- Na6CrS4 in P6_3mc, spins ferromagnetic: HSE06 computed band gap 1.6 eV
- ordered In0.4Al0.6N in C2/m, +2% biaxial strain in the (001) plane: LDA computed band gap 1.7 eV
- Mn3Se4 in P6_3/m, spins alternating (0001) planes: SCAN magnetic moment 0.0 μB per atom
- ordered Sn1.5Si1.5N4 in C2, +0.5% uniaxial strain along [001]: HSE06 (remark: doubtful) hole mass (harmonic mean over directions) 1.492 m_e
- CsCdInP2 in C2/m: PET-MAD-S 1.6 (machine-learned potential) shear modulus (Hill average) 12.60 GPa, Young's modulus (Hill average) 33.02 GPa, Poisson's ratio (Hill average) 0.310, longitudinal speed of sound in a polycrystal 3.172 km/s, transverse speed of sound in a polycrystal 1.663 km/s, elastic Debye temperature 176.7 K
- BiAsTe3 in C2/m: r2SCAN+D4+SOC formation energy -0.1 eV per atom
- TiTaMo4 in F-43m: PBEsol formation energy 0.0 eV per atom
- sanmartinite (zinc tungstate), +2% biaxial strain in the (010) plane: PET-MAD-S 1.6+D3(BJ) (machine-learned potential) energy relative to the unstrained cell 6.756 meV/atom, mean in-plane stress, positive in tension 4.894 GPa
- WMoRuIr5 in Pmm2: PBEsol formation energy -0.3 eV per atom
- C15 LaFe2 in Fd-3m: r2SCAN density 7.724 g/cm³, mean distance to the nearest neighbour 2.824 Å, lattice constant a 7.554 Å, mean distance from the Fe site to its 6 nearest neighbours 2.671 Å
- FeCd2SeTe2 in C2/m: MACE-MPA-0 (machine-learned potential) (remark: without LO-TO splitting) highest zone-center phonon 174 cm⁻¹
- VW3Se8 in Pmm2, -1% biaxial strain in the (010) plane: PBEsol+DMFT largest lasting moment of a d shell in the paramagnet 0.379 μB, largest instantaneous moment of a d shell 1.847 μB, mass enhancement of the quasiparticles 1.254
- Pu4SeS3 in Pm-3m, +2.4% biaxial strain in the (001) plane: SCAN+rVV10 magnetic moment 2.9 μB per atom
- CS2 in P42/mnm: optB88-vdW (remark: doubtful) hole mass (harmonic mean over directions) 1.089 m_e
- MgZn2Cl6 in C2/m: rVV10 electron effective mass 0.40 electron masses
- VSnTiS6 in Cm: HSE06+D3(BJ) magnetic moment 0.1 μB per atom
- ScBiS3 in R3c, -2% biaxial strain in the (0001) plane: SCAN+rVV10 electron effective mass 0.65 electron masses
- xenon in P6_3/mmc: HSEsol electron effective mass 0.45 electron masses
- ordered Ge0.5Sn0.5PbC in I-4m2: PET-OMat-S (machine-learned potential) formation energy 1.0 eV per atom
- ordered Cd0.5Zn0.5Se0.25Te0.75 in Pmm2: r2SCAN volume 30 Å³ per atom
- wurtzite CdS in P63mc, +1% uniaxial strain along [1-100], other dimensions held: mBEEF hole mass (harmonic mean over directions) 0.528 m_e, energy relative to the unstrained cell 0.266 meV/atom, uniaxial stress, positive in tension 0.811 GPa; vs observed: unstrained CdS (wurtzite, P63mc): hole mass 0.8 m_e
- MgIrLi2 in I4/mmm: r2SCAN lowest optical phonon at the zone centre (negative if imaginary) 128.7 cm⁻¹
- TaRh2 in Cmmm, +1.5% biaxial strain in the (100) plane: PET-MAD-S 1.6 (machine-learned potential) energy relative to the unstrained cell 6.269 meV/atom, mean in-plane stress, positive in tension 4.517 GPa
- Fe2Si in P-3m1, spins alternating (11-20) planes: PBEsol density of states within about 0.4 eV of the Fermi level 0.845 states/eV per atom
- Pb6CdSnSe8 in P2/m, -1% uniaxial strain along [100]: r2SCAN volume 28 Å³ per atom
- Mg2Sc2Co in I4/mmm: LDA density of states within about 0.2 eV of the Fermi level 0.695 states/eV per atom, spin polarisation near the Fermi level -3.33 %, largest spin moment on one atom 0.423 μB
- Ag2Cu3 in R-3m: r2SCAN+rVV10 formation energy 0.1 eV per atom
- C40 niobium disilicide in P6_222, +3% biaxial strain in the (10-10) plane, other dimensions held: PBEsol density of states within about 0.2 eV of the Fermi level 0.427 states/eV per atom, energy relative to the unstrained cell 36.90 meV/atom, mean in-plane stress, positive in tension 12.98 GPa
- MgTaPdAu in P4mm: r2SCAN+rVV10 density of states within about 0.2 eV of the Fermi level 0.598 states/eV per atom, mean Fermi velocity 5.374 10⁵ m/s
- Ca2Al2Se3Te2 in P-3m1: MGGAC hole mass (harmonic mean over directions) 0.748 m_e
- PuRu in Pm-3m, +2.4% uniaxial strain along [110], other dimensions held: PBEsol (remark: doubtful) density of states within about 0.2 eV of the Fermi level 2.530 states/eV per atom, mean Fermi velocity 1.659 10⁵ m/s, spin polarisation near the Fermi level 79.12 %, largest spin moment on one atom 4.463 μB, energy relative to the unstrained cell 5.233 meV/atom, uniaxial stress, positive in tension 3.653 GPa
- Ni3Pb in Pm-3m: AM05 reflectance at 589 nm 63.99 %, refractive index at 589 nm 1.961, extinction coefficient at 589 nm 3.607, refractive index at 193 nm 1.380, extinction coefficient at 193 nm 1.965